Simulation summary

* Mg2Hg4TeSSe4 (C2/m): LDA (remark: doubtful: the cell isn't fully relaxed) formation energy -0.4 eV per atom
* Ga2SnS (I-42d): LDA (remark: doubtful: it includes the strain energy of another functional's geometry) formation energy -0.3 eV per atom
* cubic Ta3HfP4 (Pm-3m, No. 221): r²SCAN formation energy -0.7 eV per atom
* tetragonal Cd2GeS4 (I-42m, No. 121): r2SCAN+rVV10 formation energy -0.7 eV per atom
* orthorhombic Fe2BC (Amm2, No. 38): PBEsol formation energy 0.0 eV per atom
* orthorhombic CuPdLa2 (Amm2, No. 38): HSE06 formation energy -0.6 eV per atom
* orthorhombic Zn3AgRh2 (Cmmm, No. 65): r²SCAN formation energy -0.4 eV per atom
* tetragonal Ru2MnTa (P4/mmm, No. 123): r²SCAN formation energy -0.4 eV per atom
* tetragonal GaY3 (P4/mmm, No. 123): HSE06 (remark: doubtful: it includes the strain energy of another functional's geometry) formation energy -0.3 eV per atom
* orthorhombic Co2MoNb (Cmmm, No. 65): r²SCAN formation energy 0.1 eV per atom
* trigonal MgAuLaSb2 (P3m1, No. 156): r²SCAN formation energy -0.8 eV per atom
* hexagonal Ga3Cu2Y (P6/mmm, No. 191): PET-MAD-S 1.6 (machine-learned potential) formation energy -0.4 eV per atom